Computed values

Crystal; Space group; Functional; Remark; Energy of mixing ΔE_mix (reference states: La2Cr2CSi2 and Lu2Cr2CSi2, both in space group I4/mmm) [meV per atom]
LaLu3Cr4C2Si4; Amm2; OFR2; doubtful: it includes the strain energy of another functional's geometry; 31.07